Compound  Case  Method  Remark  Result
the gas-phase ligand exchange MnCp2 + AlCl3 → MnCpCl + AlCpCl2  -  collision-limit rate theory on ωB97M-V//ωB97X-D3(BJ)  not checked against measurements; no saddle was found, and the real rate may be far lower; a ground state's spin is unsure; one step's saddle wasn't found in DFT; the pair may be trapped as a complex  common logarithm of an upper bound on the second-order rate coefficient in cm³ molecule⁻¹ s⁻¹ at 100 °C in the infinite-pressure limit -9.9; common logarithm of an upper bound on the second-order rate coefficient in cm³ molecule⁻¹ s⁻¹ at 200 °C in the infinite-pressure limit -9.8; common logarithm of an upper bound on the second-order rate coefficient in cm³ molecule⁻¹ s⁻¹ at 300 °C in the infinite-pressure limit -9.7; common logarithm of an upper bound on the second-order rate coefficient in cm³ molecule⁻¹ s⁻¹ at 400 °C in the infinite-pressure limit -9.6
Mo(CH3O)2Cl2 + CH3OH → Mo(CH3O)3Cl + HCl (gas-phase protonolysis)  -  collision-limit rate theory on r²SCAN-D4//ωB97X-D3(BJ)  the same calculation in ωB97M-V missed its lab check on rates; no saddle was found, and the real rate may be far lower  common logarithm of an upper bound on the second-order rate coefficient in cm³ molecule⁻¹ s⁻¹ at 100 °C in the infinite-pressure limit -13.9; common logarithm of an upper bound on the second-order rate coefficient in cm³ molecule⁻¹ s⁻¹ at 200 °C in the infinite-pressure limit -13.3; common logarithm of an upper bound on the second-order rate coefficient in cm³ molecule⁻¹ s⁻¹ at 300 °C in the infinite-pressure limit -12.8; common logarithm of an upper bound on the second-order rate coefficient in cm³ molecule⁻¹ s⁻¹ at 400 °C in the infinite-pressure limit -12.5
protolysis CoCl2 + (CH3)2NNH2 → Co(CH3N(CH3)NH)Cl + HCl (gas phase)  -  collision-limit rate theory on ωB97M-V//ωB97X-D3(BJ)  this method missed its lab check on rates; no saddle was found, and the real rate may be far lower; the pair may be trapped as a complex  common logarithm of an upper bound on the second-order rate coefficient in cm³ molecule⁻¹ s⁻¹ at 100 °C in the infinite-pressure limit -18.2; common logarithm of an upper bound on the second-order rate coefficient in cm³ molecule⁻¹ s⁻¹ at 200 °C in the infinite-pressure limit -16.3; common logarithm of an upper bound on the second-order rate coefficient in cm³ molecule⁻¹ s⁻¹ at 300 °C in the infinite-pressure limit -15.0; common logarithm of an upper bound on the second-order rate coefficient in cm³ molecule⁻¹ s⁻¹ at 400 °C in the infinite-pressure limit -14.1
gas-phase oxidative addition TaHCp2 + HI → TaH2Cp2I  -  collision theory for hard spheres 5 Å across  not checked against measurements; no saddle was found, and the real rate may be far lower; needs a change of spin, so may be far slower; may be far slower at low pressure  common logarithm of an upper bound on the second-order rate constant in cm³/molecule/s (100 °C, singlet reaction path, infinite-pressure limit) -9.6; common logarithm of an upper bound on the second-order rate constant in cm³/molecule/s (200 °C, singlet reaction path, infinite-pressure limit) -9.6; common logarithm of an upper bound on the second-order rate constant in cm³/molecule/s (300 °C, singlet reaction path, infinite-pressure limit) -9.5; common logarithm of an upper bound on the second-order rate constant in cm³/molecule/s (400 °C, singlet reaction path, infinite-pressure limit) -9.5
gas-phase ligand exchange Ni(tmeda)Cl2 + AlI3 → Ni(tmeda)ClI + AlClI2  tmeda: tetramethylethylenediamine  collision theory for hard spheres 5 Å across  not checked against measurements; no saddle was found, and the real rate may be far lower; the pair may be trapped as a complex  common logarithm of an upper bound on the second-order rate coefficient in cm³ molecule⁻¹ s⁻¹ at 100 °C in the infinite-pressure limit -9.7; common logarithm of an upper bound on the second-order rate coefficient in cm³ molecule⁻¹ s⁻¹ at 200 °C in the infinite-pressure limit -9.7; common logarithm of an upper bound on the second-order rate coefficient in cm³ molecule⁻¹ s⁻¹ at 300 °C in the infinite-pressure limit -9.7; common logarithm of an upper bound on the second-order rate coefficient in cm³ molecule⁻¹ s⁻¹ at 400 °C in the infinite-pressure limit -9.6
the gas-phase protolysis MoCl5 + CH3C(O)OH → Mo(CH3C(O)O)Cl4 + HCl  -  collision-limit rate theory on PW6B95-D3(BJ)//ωB97X-D3(BJ) (ωB97X-V for some structures)  the same calculation in ωB97M-V missed its lab check on rates; no saddle was found, and the real rate may be far lower  common logarithm of an upper bound on the second-order rate coefficient in cm³ molecule⁻¹ s⁻¹ at 100 °C in the infinite-pressure limit -9.5; common logarithm of an upper bound on the second-order rate coefficient in cm³ molecule⁻¹ s⁻¹ at 200 °C in the infinite-pressure limit -9.6; common logarithm of an upper bound on the second-order rate coefficient in cm³ molecule⁻¹ s⁻¹ at 300 °C in the infinite-pressure limit -9.7; common logarithm of an upper bound on the second-order rate coefficient in cm³ molecule⁻¹ s⁻¹ at 400 °C in the infinite-pressure limit -9.8
the gas-phase oxidative addition Mo(C6H6)(CO)2 + HI → MoH(C6H6)I(CO)2  -  collision theory for hard spheres 5 Å across  not checked against measurements; no saddle was found, and the real rate may be far lower; may be far slower at low pressure  common logarithm of an upper bound on the second-order rate coefficient in cm³ molecule⁻¹ s⁻¹ at 100 °C in the infinite-pressure limit -9.6; common logarithm of an upper bound on the second-order rate coefficient in cm³ molecule⁻¹ s⁻¹ at 200 °C in the infinite-pressure limit -9.6; common logarithm of an upper bound on the second-order rate coefficient in cm³ molecule⁻¹ s⁻¹ at 300 °C in the infinite-pressure limit -9.5; common logarithm of an upper bound on the second-order rate coefficient in cm³ molecule⁻¹ s⁻¹ at 400 °C in the infinite-pressure limit -9.5
gas-phase ligand exchange V(N(CH3)2)4 + AlCl3 → V(N(CH3)2)3Cl + Al(N(CH3)2)Cl2  -  collision theory for hard spheres 5 Å across  not checked against measurements; no saddle was found, and the real rate may be far lower; the pair may be trapped as a complex  common logarithm of an upper bound on the second-order rate coefficient in cm³ molecule⁻¹ s⁻¹ at 100 °C in the infinite-pressure limit -9.6; common logarithm of an upper bound on the second-order rate coefficient in cm³ molecule⁻¹ s⁻¹ at 200 °C in the infinite-pressure limit -9.6; common logarithm of an upper bound on the second-order rate coefficient in cm³ molecule⁻¹ s⁻¹ at 300 °C in the infinite-pressure limit -9.5; common logarithm of an upper bound on the second-order rate coefficient in cm³ molecule⁻¹ s⁻¹ at 400 °C in the infinite-pressure limit -9.5
the gas-phase ligand exchange GaHF2 + BH3 → GaH2F + BH2F  -  collision theory for hard spheres 5 Å across  not checked against measurements; no saddle was found, and the real rate may be far lower  common logarithm of an upper bound on the second-order rate coefficient in cm³ molecule⁻¹ s⁻¹ at 100 °C in the infinite-pressure limit -9.2; common logarithm of an upper bound on the second-order rate coefficient in cm³ molecule⁻¹ s⁻¹ at 200 °C in the infinite-pressure limit -9.1; common logarithm of an upper bound on the second-order rate coefficient in cm³ molecule⁻¹ s⁻¹ at 300 °C in the infinite-pressure limit -9.1; common logarithm of an upper bound on the second-order rate coefficient in cm³ molecule⁻¹ s⁻¹ at 400 °C in the infinite-pressure limit -9.1
gas-phase ligand exchange between AlH(CH3)Cl and BH3 to form AlH2Cl and BH2CH3  -  collision-limit rate theory on ωB97M-V//ωB97X-D3(BJ)  not checked against measurements; no saddle was found, and the real rate may be far lower; the pair may be trapped as a complex  common logarithm of an upper bound on the second-order rate coefficient in cm³ molecule⁻¹ s⁻¹ at 100 °C in the infinite-pressure limit -9.2; common logarithm of an upper bound on the second-order rate coefficient in cm³ molecule⁻¹ s⁻¹ at 200 °C in the infinite-pressure limit -9.2; common logarithm of an upper bound on the second-order rate coefficient in cm³ molecule⁻¹ s⁻¹ at 300 °C in the infinite-pressure limit -9.2; common logarithm of an upper bound on the second-order rate coefficient in cm³ molecule⁻¹ s⁻¹ at 400 °C in the infinite-pressure limit -9.1
gas-phase ligand exchange between Zr(C2H5)F3 and Zn(C2H5)2 to form Zr(C2H5)2F2 and Zn(C2H5)F  -  collision-limit rate theory on CCSD(T)//ωB97X-D3(BJ)  not checked against measurements; no saddle was found, and the real rate may be far lower  common logarithm of an upper bound on the second-order rate coefficient in cm³ molecule⁻¹ s⁻¹ at 100 °C in the infinite-pressure limit -26.3; common logarithm of an upper bound on the second-order rate coefficient in cm³ molecule⁻¹ s⁻¹ at 200 °C in the infinite-pressure limit -22.7; common logarithm of an upper bound on the second-order rate coefficient in cm³ molecule⁻¹ s⁻¹ at 300 °C in the infinite-pressure limit -20.4; common logarithm of an upper bound on the second-order rate coefficient in cm³ molecule⁻¹ s⁻¹ at 400 °C in the infinite-pressure limit -18.7
gas-phase ligand exchange between AlF3 and In(CH3)3 to form Al(CH3)F2 and In(CH3)2F  -  collision-limit rate theory on PBE0-D3(BJ)//ωB97X-D3(BJ)  not checked against measurements; no saddle was found, and the real rate may be far lower; the pair may be trapped as a complex  common logarithm of an upper bound on the second-order rate coefficient in cm³ molecule⁻¹ s⁻¹ at 100 °C in the infinite-pressure limit -14.7; common logarithm of an upper bound on the second-order rate coefficient in cm³ molecule⁻¹ s⁻¹ at 200 °C in the infinite-pressure limit -13.4; common logarithm of an upper bound on the second-order rate coefficient in cm³ molecule⁻¹ s⁻¹ at 300 °C in the infinite-pressure limit -12.6; common logarithm of an upper bound on the second-order rate coefficient in cm³ molecule⁻¹ s⁻¹ at 400 °C in the infinite-pressure limit -12.1
the gas-phase abstraction Al(C2H5)3 + Br → Al(CH3CH)(C2H5)2 + HBr  -  collision-limit rate theory on ωB97M-V//ωB97X-D3(BJ)  no saddle was found, and the real rate may be far lower; the pair may be trapped as a complex  common logarithm of an upper bound on the second-order rate coefficient in cm³ molecule⁻¹ s⁻¹ at 100 °C in the infinite-pressure limit -11.6; common logarithm of an upper bound on the second-order rate coefficient in cm³ molecule⁻¹ s⁻¹ at 200 °C in the infinite-pressure limit -10.7; common logarithm of an upper bound on the second-order rate coefficient in cm³ molecule⁻¹ s⁻¹ at 300 °C in the infinite-pressure limit -10.2; common logarithm of an upper bound on the second-order rate coefficient in cm³ molecule⁻¹ s⁻¹ at 400 °C in the infinite-pressure limit -9.8
gas-phase ligand exchange between HfH2(CH3O)2 and BH3 to form HfH3(CH3O) and BH2OCH3  -  collision-limit rate theory on ωB97M-V//ωB97X-D3(BJ)  not checked against measurements; no saddle was found, and the real rate may be far lower; the pair may be trapped as a complex  common logarithm of an upper bound on the second-order rate coefficient in cm³ molecule⁻¹ s⁻¹ at 100 °C in the infinite-pressure limit -16.3; common logarithm of an upper bound on the second-order rate coefficient in cm³ molecule⁻¹ s⁻¹ at 200 °C in the infinite-pressure limit -14.8; common logarithm of an upper bound on the second-order rate coefficient in cm³ molecule⁻¹ s⁻¹ at 300 °C in the infinite-pressure limit -13.8; common logarithm of an upper bound on the second-order rate coefficient in cm³ molecule⁻¹ s⁻¹ at 400 °C in the infinite-pressure limit -13.1
gas-phase oxidative addition Ir(EtCp) + GeH4 → IrH(EtCp)(GeH3)  -  collision theory for hard spheres 5 Å across  not checked against measurements; no saddle was found, and the real rate may be far lower; needs a change of spin, so may be far slower; may be far slower at low pressure  common logarithm of an upper bound on the second-order rate constant in cm³/molecule/s (100 °C, singlet reaction path, infinite-pressure limit) -9.5; common logarithm of an upper bound on the second-order rate constant in cm³/molecule/s (200 °C, singlet reaction path, infinite-pressure limit) -9.5; common logarithm of an upper bound on the second-order rate constant in cm³/molecule/s (300 °C, singlet reaction path, infinite-pressure limit) -9.5; common logarithm of an upper bound on the second-order rate constant in cm³/molecule/s (400 °C, singlet reaction path, infinite-pressure limit) -9.4
gas-phase ligand exchange between HfHCl3 and AlH3 to form HfH2Cl2 and AlH2Cl  -  collision-limit rate theory on CCSD(T)//ωB97X-D3(BJ)  not checked against measurements; no saddle was found, and the real rate may be far lower; the pair may be trapped as a complex  common logarithm of an upper bound on the second-order rate coefficient in cm³ molecule⁻¹ s⁻¹ at 100 °C in the infinite-pressure limit -15.5; common logarithm of an upper bound on the second-order rate coefficient in cm³ molecule⁻¹ s⁻¹ at 200 °C in the infinite-pressure limit -13.9; common logarithm of an upper bound on the second-order rate coefficient in cm³ molecule⁻¹ s⁻¹ at 300 °C in the infinite-pressure limit -12.9; common logarithm of an upper bound on the second-order rate coefficient in cm³ molecule⁻¹ s⁻¹ at 400 °C in the infinite-pressure limit -12.1